First-principles data

PBE0-D3(BJ) gives the gas-phase reaction SnH3(SH) → SnH2 + H2S (remark: not checked against measurements) a H_TS − H_reactants at 298 K, single step of 171.6 kJ mol⁻¹ and a Δ‡S (one step, 298 K, 1 bar) of 3 J/(mol K). r2SCAN-D4//ωB97X-D3(BJ) gives the gas-phase reaction HfCl4 + B(OH)(OSiH3)2 → Hf(OB(OSiH3)2)Cl3 + HCl (second reactant: a molecular model of boron's hydroxyl; surface modeled: silica) (remark: not checked against measurements; the saddle lies below the separated products; another of the model's groups binds in the highest saddle, which may lie too low) a ΔH‡(298 K) relative to separated reactants on the singlet surface of -5.6 kJ mol⁻¹. ωB97M-V//PBE0-D3(BJ) gives the gas-phase reaction SiEt4 + HF → SiEt3F + C2H6 (remark: not checked against measurements; the barrier from the reactants' complex may be much higher) a ΔH^‡ at 298 K for one step, referenced to isolated reactants of 143.5 kJ mol⁻¹, a Gibbs free energy of activation at 298 K and 1 bar (one step, relative to separated reactants) of 186 kJ mol⁻¹, a Gibbs free energy of activation at 500 K and 1 bar (one step, relative to separated reactants) of 214 kJ mol⁻¹ and a Gibbs free energy of activation at 700 K and 1 bar (one step, relative to separated reactants) of 242 kJ mol⁻¹. r2SCAN-D4//PBE0-D3(BJ) predicts that the gas-phase reaction Y(OEt)3 + NH3 → Y(NH2)(OEt)2 + EtOH (remark: not checked against measurements; the saddle lies below the separated products; the reactants first form a complex; the barrier from the reactants' complex may be much higher) has a ΔH^‡ at 298 K for one step, referenced to isolated reactants of -32.3 kJ mol⁻¹. CCSD(T)//ωB97X-D3(BJ) gives the gas-phase conversion of PtCl₂(CO)₂ to Pt(HCOO)Cl(CO)₂ via protonolysis by HCOOH with release of HCl (remark: the same calculation in ωB97M-V missed its lab check on activation energies; its basis overbinds saddles with such heavy atoms, so the barrier is probably too low) a ΔH‡(298 K) relative to separated reactants on the singlet surface of 37.2 kJ mol⁻¹. r2SCAN-D4//PBE0-D3(BJ) predicts that the gas-phase reaction Ir(Me-amd)(chd) + H2 → IrH(chd) + HMe-amd (Me-amd: N,N'-dimethylacetamidinato, chd: 1,3-cyclohexadiene) (remark: not checked against measurements; the saddle lies below the separated products; oxidative addition wasn't searched) has a ΔH^‡ at 298 K for one step, referenced to isolated reactants of 47.0 kJ mol⁻¹. ωB97M(2)//PBE0-D3(BJ) gives the gas-phase reaction HfMe4 + NH3 → HfMe3(NH2) + CH4 (remark: not checked against measurements; the barrier from the reactants' complex may be much higher) a ΔH^‡ at 298 K for one step, referenced to isolated reactants of 33.0 kJ mol⁻¹. ωB97M-V//PBE0-D3(BJ) predicts that the gas-phase reaction Sr(Me-amd)2 + H2O → Sr(OH)(Me-amd) + HMe-amd (Me-amd: N,N'-dimethylacetamidinato) (remark: not checked against measurements; the saddle lies below the separated products; the reactants first form a complex; the barrier from the reactants' complex may be much higher) has a ΔH^‡ at 298 K for one step, referenced to isolated reactants of -68.5 kJ mol⁻¹, a Gibbs free energy of activation at 298 K and 1 bar (one step, relative to separated reactants) of -25 kJ mol⁻¹, a Gibbs free energy of activation at 500 K and 1 bar (one step, relative to separated reactants) of 5 kJ mol⁻¹ and a Gibbs free energy of activation at 700 K and 1 bar (one step, relative to separated reactants) of 35 kJ mol⁻¹. CCSD(T)//PBE0-D3(BJ) predicts that the gas-phase reaction Cd(OiPr)2 → Cd(OH)(OiPr) + propene (remark: not checked against measurements) has a H_TS − H_reactants at 298 K, single step of 249.8 kJ mol⁻¹. CCSD(T)//ωB97X-D3(BJ) gives the silyl-transfer reaction In(CH₃)₃ + SiH₄ → In(SiH₃)(CH₃)₂ + CH₄ in the gas phase (remark: not checked against measurements; its basis overbinds saddles with such heavy atoms, so the barrier is probably too low) a ΔH‡(298 K) relative to separated reactants on the singlet surface of 147.6 kJ mol⁻¹. PBE0-D3(BJ)//ωB97X-D3(BJ) predicts that the gas-phase reaction Hf(CH3O)(MeCp)2(CH3) + SiH(NH2)3 → HfH(CH3O)(MeCp)2 + Si(CH3)(NH2)3 (second reactant: a molecular model of a hydride on nitride; surface modeled: silicon nitride) (remark: not checked against measurements) has a ΔH‡(298 K) relative to separated reactants on the singlet surface of 79.7 kJ mol⁻¹. ωB97M-V//PBE0-D3(BJ) predicts that the gas-phase reaction YCp3 + H2O → YCp2(OH) + CpH (remark: not checked against measurements; the saddle lies below the separated products; the barrier from the reactants' complex may be much higher) has a ΔH^‡ at 298 K for one step, referenced to isolated reactants of 15.5 kJ mol⁻¹, a Gibbs free energy of activation at 298 K and 1 bar (one step, relative to separated reactants) of 55 kJ mol⁻¹, a Gibbs free energy of activation at 500 K and 1 bar (one step, relative to separated reactants) of 84 kJ mol⁻¹ and a Gibbs free energy of activation at 700 K and 1 bar (one step, relative to separated reactants) of 112 kJ mol⁻¹. r2SCAN-D4//ωB97X-D3(BJ) predicts that the gas-phase reaction Si(CH3)3(N(CH3)2) + Si(NH2)(OSiH3)3 → Si(CH3)3(NH2) + Si(OSiH3)3(N(CH3)2) (second reactant: a molecular model of an amino group on oxide; surface modeled: silicon oxynitride) (remark: not checked against measurements; part of the path wasn't followed, so the barrier may be higher) has a ΔH‡(298 K) relative to separated reactants on the singlet surface of 80.2 kJ mol⁻¹. PBE0-D3(BJ)//ωB97X-D3(BJ) gives the gas-phase protolysis NbF5 + HCl → NbClF4 + HF (remark: the same calculation in ωB97M-V missed its lab check on activation energies; the saddle lies below the separated products) a ΔH‡(298 K) relative to separated reactants on the singlet surface of 21.7 kJ mol⁻¹. PBE0-D3(BJ)//ωB97X-D3(BJ) predicts that the gas-phase conversion of Co(CH₂CHCH₂)(CO)₃ to CoCl(CO)₃ via protonolysis by HCl with release of CH₃CHCH₂ (remark: the same calculation in ωB97M-V missed its lab check on activation energies; part of the path wasn't followed, so the barrier may be higher) has a ΔH‡(298 K) relative to separated reactants on the singlet surface of 52.9 kJ mol⁻¹. PBE0-D3(BJ)//ωB97X-D3(BJ) predicts that the gas-phase reaction Mo(MeCp)(CO)(NO) + SiH3OH → MoH(OSiH3)(MeCp)(CO)(NO) (second reactant: a molecular model of a lone silanol, in its smallest model; surface modeled: silica) (remark: not checked against measurements) has a ΔH‡(298 K) relative to separated reactants on the singlet surface of -30.0 kJ mol⁻¹. r2SCAN-D4//ωB97X-D3(BJ) gives the gas-phase protolysis Rh(C2H4)2Cp + N2H4 → Rh(NH2NH)(C2H4)2 + CpH (remark: the same calculation in ωB97M-V missed its lab check on activation energies; the saddle lies below the separated products) a ΔH‡(298 K) relative to separated reactants on the singlet surface of 101.0 kJ mol⁻¹. PW6B95-D3(BJ)//ωB97X-D3(BJ) gives the gas-phase reaction CoCp(CO) + Si(OH)(OSiH3)3 → CoH(OSi(OSiH3)3)Cp(CO) (second reactant: a molecular model of a lone silanol; surface modeled: silica) (remark: not checked against measurements) a ΔH‡(298 K) relative to separated reactants on the singlet surface of 84.0 kJ mol⁻¹. PW6B95-D3(BJ)//ωB97X-D3(BJ) predicts that the gas-phase protolysis Ru(C2H5)Cp(CO)2 + CH3OH → Ru(CH3O)Cp(CO)2 + C2H6 (remark: the same calculation in ωB97M-V missed its lab check on activation energies) has a ΔH‡(298 K) relative to separated reactants on the singlet surface of 204.5 kJ mol⁻¹. PBE0-D3(BJ)//ωB97X-D3(BJ) predicts that the silyl-transfer reaction SiH₂Cl₂ + Si₂Cl₆ → SiHCl₂SiCl₃ + SiHCl₃ in the gas phase (remark: not checked against measurements) has a ΔH‡(298 K) relative to separated reactants on the singlet surface of 249.6 kJ mol⁻¹. CCSD(T)//PBE0-D3(BJ) gives the gas-phase reaction ReO3Me + NH3 → ReO3(NH2) + CH4 (remark: not checked against measurements; the barrier from the reactants' complex may be much higher) a ΔH^‡ at 298 K for one step, referenced to isolated reactants of 168.6 kJ mol⁻¹. PBE0-D3(BJ)//ωB97X-D3(BJ) predicts that the gas-phase formation of SiH₂(CH₃)₂ and CH₃SiH₂SiH₃ from SiH(CH₃)₃ and Si₂H₆ via ligand exchange (remark: not checked against measurements) has a ΔH‡(298 K) relative to separated reactants on the singlet surface of 272.2 kJ mol⁻¹. PBE0-D3(BJ) gives the gas-phase reaction SiMe3(NHSiMe3) + HF → SiMe2F(NHSiMe3) + CH4 (remark: not checked against measurements; the barrier from the reactants' complex may be much higher) a ΔH^‡ at 298 K for one step, referenced to isolated reactants of 118.3 kJ mol⁻¹ and an entropy change from separated reactants to the transition state of one step (298 K, 1 bar) of -156 J/(mol K). ωB97M(2)//PBE0-D3(BJ) gives the gas-phase reaction SiCl3OC(CH3)(CHC(CH3)(O)) → CH3CCC(CH3)O + SiCl3OH (remark: the same calculation in ωB97M-V missed its lab check on main-group barriers) a transition-state enthalpy relative to reactants at 298 K, one step of 311.1 kJ mol⁻¹.